compound	space group	theory	result
BaSO3	Pm	r2SCAN meta-GGA	NN S–O separation 1.54 Å; NN Ba–O separation 2.78 Å
Sr2IrTaO6	C2/m	r2SCAN meta-GGA	m*_DOS (electrons) 1.7 m₀; N_c at 300 K 5.7e+19 cm^-3; E_CB2 − E_CB1 0.17 eV; hole effective mass 2.2 m₀; density of states effective mass of holes 7.3 m₀; 300 K effective density of valence-band states N_V 5e+20 cm^-3
RuRh2Al8	Immm	r2SCAN meta-GGA	principal component of the electric field gradient at the ruthenium site -5.20 ×10²¹ V/m²; EFG asymmetry parameter η at the Ru site 0.35; magnitude of C_Q(Ru) 57.8 MHz; position of the highest-frequency peak in the ruthenium NQR spectrum 16.9 MHz; principal component of the electric field gradient at the rhodium site 6.75 ×10²¹ V/m²; EFG asymmetry parameter η at the Rh site 0.71
LaMgNi2Zn2	P-3m1	r2SCAN meta-GGA	5d-projected electron count per La site in the occupied bands 2.5; DOS-weighted average of E − E_F over occupied La 5d states -2.01 eV; 4f-projected electron count per La site in the occupied bands 0.2; DOS-weighted average of E − E_F over occupied La 4f states -1.31 eV; 3d-projected electron count per Ni site in the occupied bands 9.0; DOS-weighted average of E − E_F over occupied Ni 3d states -1.62 eV
K2LiCu2Cl6	C2/m	HSE06 hybrid DFT	largest magnitude of the magnetisation integrated over one Cu-centred atomic sphere 0.33 μ_B
NiIr2Ge4	C2/m	r2SCAN meta-GGA	absorption cross section per particle volume (C_abs/V) for a small sphere immersed in water, 400 to 700 nm 13 μm²/μm³; absorption cross section per particle volume (C_abs/V) for a small sphere immersed in water, 700 to 1350 nm 5.1 μm²/μm³
CuMnNbS4	Imma	r2SCAN meta-GGA	principal component of the electric field gradient at the copper site 1.42 ×10²¹ V/m²; EFG asymmetry parameter η at the Cu site 0.85; magnitude of C_Q(Cu) 7.57 MHz; position of the highest-frequency peak in the copper NQR spectrum 4.22 MHz; principal component of the electric field gradient at the manganese site 2.03 ×10²¹ V/m²; EFG asymmetry parameter η at the Mn site 0.44
Ti3Cu2Zn	P4/mmm	r2SCAN meta-GGA	stiffness coefficient c11 165 GPa; stiffness coefficient c12 117 GPa; stiffness coefficient c13 113 GPa; stiffness coefficient c33 156 GPa; stiffness coefficient c44 90.4 GPa; stiffness coefficient c66 74.3 GPa